DFT results

Crystal; Space group; Theory; Result
FO₅V₃; Pmn2₁; r2SCAN+U; "number of electrons in occupied 3d states per V atom 3.0; mean energy of the filled vanadium 3d states measured from the valence band edge -3.34 eV; number of electrons in occupied 2p states per O atom 4.9; mean energy of the filled oxygen 2p states measured from the valence band edge -4.31 eV; number of electrons in occupied 2p states per F atom 5.6; mean energy of the filled fluorine 2p states measured from the valence band edge -5.87 eV"
La₃AgAl₂ intermetallic; P4/mmm; r2SCAN; "number of electrons in occupied 5d states per La atom 2.3; occupied La 5d band centre relative to EF -1.67 eV; number of electrons in occupied 4f states per La atom 0.1; occupied La 4f band centre relative to EF -1.05 eV; number of electrons in occupied 4d states per Ag atom 9.8; occupied Ag 4d band centre relative to EF -4.94 eV"
NaCaTlSn; F-43m; r2SCAN; "number of electrons in occupied 6s states per Tl atom 1.8; mean energy of the filled thallium 6s states measured from the valence band edge -6.45 eV; number of electrons in occupied 6p states per Tl atom 2.1; mean energy of the filled thallium 6p states measured from the valence band edge -1.84 eV; number of electrons in occupied 5s states per Sn atom 1.6; mean energy of the filled tin 5s states measured from the valence band edge -6.72 eV"
C₁₀H₈Cl₃NOS; P1̄; r2SCAN+rVV10; "number of electrons in occupied 2p states per N atom 3.4; mean energy of the filled nitrogen 2p states measured from the valence band edge -5.64 eV; number of electrons in occupied 3p states per S atom 4.0; mean energy of the filled sulfur 3p states measured from the valence band edge -2.22 eV; number of electrons in occupied 3p states per Cl atom 5.0; mean energy of the filled chlorine 3p states measured from the valence band edge -3.32 eV"
ZrPt₆Zn intermetallic; P4/mmm; r2SCAN; "number of electrons in occupied 4d states per Zr atom 2.9; occupied Zr 4d band centre relative to EF -3.63 eV; number of electrons in occupied 5d states per Pt atom 9.0; occupied Pt 5d band centre relative to EF -3.43 eV; number of electrons in occupied 3d states per Zn atom 10; occupied Zn 3d band centre relative to EF -7.10 eV"
DyMn₁₂ intermetallic; I4̄m2; r2SCAN; "number of electrons in occupied 5d states per Dy atom 2.5; occupied Dy 5d band centre relative to EF -2.27 eV; number of electrons in occupied 3d states per Mn atom 5.6; occupied Mn 3d band centre relative to EF -3.38 eV"
Sr2Pd4In3Ge; P-4m2; r2SCAN; "number of electrons in occupied 4d states per Pd atom 9.4; occupied Pd 4d band centre relative to EF -3.11 eV; number of electrons in occupied 5s states per In atom 1.3; occupied In 5s band centre relative to EF -5.71 eV; number of electrons in occupied 5p states per In atom 2.2; occupied In 5p band centre relative to EF -2.48 eV"
IrAu₂Sn₄ intermetallic; C2/m; r2SCAN; "number of electrons in occupied 5d states per Ir atom 8.2; occupied Ir 5d band centre relative to EF -2.80 eV; number of electrons in occupied 5d states per Au atom 9.6; occupied Au 5d band centre relative to EF -5.11 eV; number of electrons in occupied 5s states per Sn atom 1.6; occupied Sn 5s band centre relative to EF -7.25 eV"